| compound | space group | system | theory | remark | result | expt. |
|---|---|---|---|---|---|---|
| Nb3WO8 | Pm-3m | +2.4% uniaxial strain along [111], other dimensions held | SevenNet-l3i5 (machine-learned potential) | without LO-TO splitting | ω_max(Γ) 542 1/cm | - |
| magnesium metatitanate | Cmcm, orthorhombic | constrained to the MgSiO3 lattice | PBEsol | - | lowest zone-center optical phonon frequency (negative if imaginary) 44.88 1/cm | - |
| CaMnF6 | R-3, rhombohedral | under uniaxial strain of -3% in the [0001] direction | r2SCAN | - | maximum local spin moment 2.567 μB; energy relative to the unstrained structure 1.310 meV per atom; longitudinal stress in uniaxial tension (+) or compression (−) -0.921 GPa | - |
| ordered Ga0.2Al0.8P0.2As0.8 | Imm2, orthorhombic | - | HSE06 | without LO-TO splitting | ω_max(Γ) 433 1/cm | - |
| titanium trisulphide | Cmcm, orthorhombic | -0.75% equibiaxial strain in (010) | GFN1-xTB (tight binding) | doubtful: it relaxed to a cell whose proportions differ from the given one's by over 8% | energy relative to the unstrained structure 0.992 meV per atom; mean in-plane normal stress in the tension-positive convention -1.323 GPa | - |
| Ta5VC6 | P-3m1, trigonal | - | r2SCAN+rVV10 | - | enthalpy of formation -0.71 eV per atom | - |
| NaLaBi2O6 | R3, rhombohedral | - | HSE06 | - | calculated band-gap energy 1.64 eV | - |
| Al2BN2P | Imm2 | on the lattice of Ga2BN2P | PBEsol0 | - | calculated minimum vertical band gap 3.032 eV | - |
| Ba2RhVO6 | Fm-3m | on the lattice of Ba2RhTaO6 | PBE0-1/3 | - | calculated band-gap energy 3.22 eV | - |
| SiO2 | I-4 | - | r2SCAN+D3(BJ) | - | mean electronic dielectric constant ε_∞ 2.088; directionally averaged long-wavelength refractive index 1.445; optical birefringence (extraordinary minus ordinary) 0.002 | SiO2 (amorphous): electronic permittivity 2.1; SiO2 (quartz, P3121): size of the birefringence 0.009 (amethyst quartz); SiO2 (tridymite): refractive index 1.47 (at 589 nm) |
| bcc molybdenum | - | -0.8% equibiaxial strain in (111) | LDA | - | in-plane ρλ product 5.550 10⁻¹⁶ Ω m²; ρλ along the c-axis 5.630 10⁻¹⁶ Ω m²; energy relative to the unstrained structure 2.582 meV per atom; mean in-plane normal stress in the tension-positive convention -3.339 GPa | - |
| ordered In0.2Al0.6Ga0.2P0.2As0.8 | Cm, monoclinic | - | PET-OMAD-S (machine-learned potential) | - | enthalpy of formation -0.37 eV per atom | - |
| Sn2Sb2Te5 | Cm, monoclinic | - | OFR2 | doubtful: it includes the strain energy of another functional's geometry | enthalpy of formation -0.15 eV per atom | - |
| Cu3S2 | R32, rhombohedral | constrained to the Pd3S2 lattice | r2SCAN | - | calculated band-gap energy 0.00 eV | - |
| ordered Mg2Sn0.5Ge0.5O4 | F-43m, cubic | - | LDA | doubtful: it includes the strain energy of another functional's geometry | enthalpy of formation -2.67 eV per atom | - |
| cubic dimagnesium silicide | - | -2% equibiaxial strain in (111) | PBEsol+D3(BJ) | - | lowest zone-center optical phonon frequency (negative if imaginary) 295.4 1/cm | - |
| ordered Al1.5In0.5SSe2 | P1, triclinic | - | HSE06 | doubtful: it includes the strain energy of another functional's geometry | energy of mixing ΔE_mix (reference states: Al2SSe2 and In2SSe2, both in space group Cc) 1.543 meV per atom | - |
| GaAl2NP2 | Imm2, orthorhombic | pressure: 3 GPa | PBEsol | - | lowest zone-center optical phonon frequency (negative if imaginary) 125.7 1/cm; directionally averaged lattice thermal conductivity κ_L at 300 K 28.53 W/(m K); average κ_L at 300 K (isotopically pure) 29.08 W/(m K) | - |
| BaHAt | P4/nmm, tetragonal | - | PBEsol0 | - | calculated band-gap energy 4.10 eV | - |
| NbTiMo2Si4 | Pm, monoclinic | - | PET-MAD-S 1.6 (machine-learned potential) | doubtful: it relaxed to a cell whose proportions differ from the given one's by over 8% | enthalpy of formation -0.50 eV per atom | - |
| Fr2MnCl6 | Fm-3m, cubic | - | HISS | - | volume 32.3 Å³/atom | - |
| Zr2RuHg | P4/mmm, tetragonal | - | HSE06 | - | lowest zone-center optical phonon frequency (negative if imaginary) 79.00 1/cm | - |
| Ca2ZnY | P4mm | - | PBEsol | - | enthalpy of formation -0.11 eV per atom | - |
| Cu2GeSe2Te | Imm2, orthorhombic | - | PBEsol | - | density of states within about 0.2 eV of the Fermi energy 0.089 states/eV per atom; Hill-averaged shear modulus G_H 27.47 GPa; Hill-averaged Young's modulus 72.46 GPa; Poisson's ratio (Voigt–Reuss–Hill average) 0.319; speed of sound (longitudinal, polycrystalline) 4.176 km s⁻¹; isotropic aggregate V_S 2.154 km s⁻¹ | - |